C20H13I (R-3, no. 148) / r2SCAN+rVV10 shifted to the HSE06 gap / absorption threshold for vertical transitions at α = 1 μm⁻¹ 4.70 eV / calculated blueshift of the absorption onset from the bandgap 0.73 eV / absorption threshold for vertical transitions at α = 10 μm⁻¹ 4.77 eV / 589 nm absorption coefficient due to k-conserving transitions 0.00 per μm / photovoltaic efficiency limit of a 0.5 μm film from direct optical transitions 0.0 %
C17H14AgClN2O5 (P21/m) / r2SCAN+rVV10 / b-axis hole effective mass 0.93 m_e / hole eff. mass (c direction) 29 m_e
Zn3V2TeO10 (P21/c, no. 14) / r2SCAN / bulk modulus K 70 GPa
ordered VW1.5Mo1.5 (Immm, no. 71) / r2SCAN / electronic density of states N(EF) with SO coupling 0.47 per eV per atom
Y6ScMg5 (Immm, no. 71) / r2SCAN / 11 component of the elastic stiffness tensor in Voigt notation 82.3 GPa / 12 component of the elastic stiffness tensor in Voigt notation 37.9 GPa / 13 component of the elastic stiffness tensor in Voigt notation 8.2 GPa / 22 component of the elastic stiffness tensor in Voigt notation 56.0 GPa / 23 component of the elastic stiffness tensor in Voigt notation 35.9 GPa / 33 component of the elastic stiffness tensor in Voigt notation 88.0 GPa
Cs2AgCdF6 (I4/mmm, no. 139) / r2SCAN / hole effective mass in the ab plane 1.6 m_e / hole eff. mass (c direction) 1.0 m_e
Zr10Sn3Sb3 (P-62m, no. 189) / r2SCAN / plasma energy 2.42 eV / √⟨v_F²⟩ 2.98 ×10⁵ m/s / figure of merit ρ0λ 28.1 ×10⁻¹⁶ Ω m² / minimum unscreened plasma frequency 1.51 eV / largest intraband plasma frequency 3.62 eV / ρλ product along the best axis 14.6 ×10⁻¹⁶ Ω m²
PbS2 (Pnnm) / HSE06 / calculated minimum vertical gap between the valence and conduction bands 1.62 eV / bandgap calculated with spin–orbit coupling (SOC) 0.89 eV / calculated smallest same-k valence-to-conduction gap with SOC 1.22 eV